At the LAK on r2SCAN geometries level, a Zn atom (bonded to 4 O; 4.00 Å from the defect) at an O vacancy (charge 0; the missing O was bonded to 4 Zn; nearest metals Zn at 1.5 Å, Zn at 1.6 Å, Zn at 1.7 Å, Zn at 2.9 Å and Zn at 3.2 Å) in a-InGaZnO (In:Ga:Zn = 5:1:6) (remark: such values missed their lab check; a learned potential made the glass; the sign means little, as η is near 1) shows a C_Q (e²qQ/h) of ⁶⁷Zn of 22.0 MHz.
According to GGA-PBEsol, the band of the bend of OH bonded to two Hf (the lower in wavenumber of 2 such; 2 modes per cell) at the reacting site before the step O-H* + SiCl4 → O-SiCl3* + HCl on hydroxylated m-HfO2(-111) (2.3 terminal OH and 2.3 μ-OH per nm²) (1.3 nm² cell) (remark: not checked against measurements; rough, from few k-points) has an I_IR per cell (in-plane, x + y) of 270 km/mol.
According to RPBE//r2SCAN+rVV10, the reaction Pb* + 2 F* + SiI4(g) → Pb vacancy + PbFI(g) + SiFI3(g) at a top Pb atom (originally bonded to 7 F) on β-PbF2 (111) surface (1.35 nm² cell) (remark: r2SCAN+rVV10 missed its lab check on which materials etch; may include a rearrangement of the surface; the vacancy's form may be peculiar to r2SCAN+rVV10) has a ΔE_rxn per atom removed (overall reaction) of 1.84 eV.
According to HSE, an As vacancy near the interface of pseudomorphic In0.5Ga0.5As on InP(001) (9.6 Å into the In0.5Ga0.5As from interface 2, at a site bonded to 2 Ga + 2 In) (remark: one site in one model; this method missed its lab check) has an a_iso (69Ga, atom with the most spin, q = -2) of 805.8 MHz.
At the rev-vdW-DF2 level, CH3CH2CCH adsorbed on the Co/Si termination of CoSi2(110) (remark: this method missed its lab check on binding energies) shows a harmonic-oscillator adsorption free energy at 10 Pa, 200 °C of -1.20 eV, a harmonic-oscillator adsorption free energy at 10 Pa, 300 °C of -0.91 eV and a harmonic-oscillator adsorption free energy at 10 Pa, 400 °C of -0.62 eV.
At the r²SCAN level, substitutional Al on Mo sites at the (114)[1-10] symmetric tilt grain boundary of C11b-MoSi2 (one solute atom per 0.81 nm²) (remark: not checked against measurements) shows a solute binding energy at the most stable site relative to a substitutional site in bulk MoSi2, negative if bound of -1.44 eV.
At the HSE level, Li substituting for Ga in beta-Ga2O3 (C2/m, monoclinic) (charge +1, spin 3/2, on the Ga site with 4 O at a mean 1.84 Å, about Cs symmetry, nucleus: O with 2 Ga at 1.89 to 2.01 Å and 1 Li at 1.92 Å, 2.98 Å from the atom with the most spin, mean of 2 alike) (remark: the ground state is unsure) shows a spin-up minus spin-down p occupation in the atom's PAW sphere of 0.663 electrons.
According to r2SCAN+rVV10, a gain peak (mostly the O-H stretch of hydrogen-bonded OH bonded to Si) in the infrared difference spectrum (after less before, reacting groups only, field normal to the surface, 20 cm-1 line width) of the step O-Mo(NMe2)3* → O-MoH(NMe2)2* + MeN=CH2 (earlier: Mo(NMe2)4 binds at O-H and loses NMe2 as HNMe2) on hydroxylated α-cristobalite SiO2(101) (single silanols, 4.9 OH/nm²) (1.6 nm² cell) (remark: such values missed their lab check in r2SCAN+rVV10; the product may have lower forms) has a harmonic normal-mode frequency of 3447 1/cm.
According to r²SCAN, Au substituting for Zr in monoclinic ZrO2 (charge +1, atom: O with 1 Au at 1.98 Å and 2 Zr at 2.12 to 2.15 Å, 2.0 Å from the defect) has a ground-state Bader charge of O of -1.03 e and a Bader charge difference Δq of O (defective minus pristine crystal) of 0.27 e.
According to HSE06 on r2SCAN geometries, an In atom (bonded to 6 O; 3.30 Å from the defect) at an O vacancy holding one H (charge +1; as H on metal; the missing O was bonded to 4 In; nearest metals In at 2.3 Å, In at 2.4 Å, In at 2.5 Å, In at 2.5 Å and In at 3.0 Å) in amorphous In2O3 (remark: such values missed their lab check, which had only other elements; a learned potential made the glass) has a ¹¹⁵In quadrupolar coupling constant C_Q of -331 MHz.
At the RPBE//r2SCAN+rVV10 level, the reaction N-H* + N-Al(NH2)2* → (N)2Al(NH2)* + NH3 (condensation; following N-H* + AlMe3 → N-AlMe2* + CH4 and then N-AlMe2* + NH3 → N-AlMe(NH2)* + CH4 and then N-AlMe(NH2)* + NH3 → N-Al(NH2)2* + CH4; the grafted Al is bonded to one N and two NH2 of the surface) on β-Si3N4(0001) with 6.0 NH2 and 6.0 NH per nm² (1.50 nm² cell) (remark: not checked against measurements) shows an energy of reaction including desorption of the gaseous product of 0.51 eV, a best-site reaction energy to the separated products of -0.40 eV, a reaction energy to the adsorbed products, before desorption of 0.59 eV and an energy required to desorb the gaseous product of -0.08 eV.
According to ωB97M-V/SMD//B3LYP-D4, the H3PO4-assisted hydrolysis of the Si–N bond of Si(NH2)2-NH in the Si(NH2)2NH(SiH2NH) ring (a silicon nitride cluster model) in aqueous solution (3 further explicit waters, etchant at 1 mol/L, associative path) (remark: this method missed its lab check) has a first-intermediate (adduct) electronic energy relative to the free reactants of -77.9 kJ mol⁻¹, a relative electronic energy of TS2 (H transfer, separated reactants as zero) of -78.4 kJ mol⁻¹, an electronic energy of the second intermediate (adduct) relative to the isolated reactants of -101.8 kJ mol⁻¹ and an E_elec(TS3, H transfer) − ΣE_elec(isolated reactants) of -97.0 kJ mol⁻¹.